Within derived from HSE06, and from the study of self-trapping (r²SCAN, with the carrier's self-interaction removed), Ca7SnGe8F48 (space group R3) is found to have a theoretical band gap less the depth of the self-trapped hole's level of 2.49 eV.

Within derived from HSE06, and from the study of self-trapping (r²SCAN, with the carrier's self-interaction removed), Li7CuF8 (space group Fm-3m) is found to have a theoretical band gap less the depth of the self-trapped hole's level of 0.73 eV.

Rb4Nb4SbO6(B2O5)3(BO3) (space group P1) was studied in derived from HSE06, and from the study of self-trapping (r²SCAN, with the carrier's self-interaction removed), where its theoretical band gap less the depth of the self-trapped hole's level equals 2.15 eV.

Within derived from HSE06, and from the study of self-trapping (r²SCAN, with the carrier's self-interaction removed), Ga2Ge2O7 (space group C2/c) is found to have a theoretical band gap less the depth of the self-trapped hole's level of 2.21 eV.

Within derived from HSE06, and from the study of self-trapping (r²SCAN+rVV10, with the carrier's self-interaction removed), ZnGa2Cl4 (space group P21/c) is found to have a theoretical band gap less the depth of the self-trapped hole's level of 1.49 eV.

RbSbO3 (space group Pn-3) was studied in derived from HSE06, and from the study of self-trapping (r²SCAN+rVV10, with the carrier's self-interaction removed), where its theoretical band gap less the depth of the self-trapped hole's level equals 1.60 eV.

Na3Ge5SbO14 (space group P321) was studied in derived from HSE06, and from the study of self-trapping (r²SCAN, with the carrier's self-interaction removed), where its theoretical band gap less the depth of the self-trapped hole's level equals 1.28 eV.

Cs2GeCl4 (space group P21212) was studied in derived from HSE06, and from the study of self-trapping (r²SCAN+rVV10, with the carrier's self-interaction removed), where its theoretical band gap less the depth of the self-trapped hole's level equals 1.84 eV.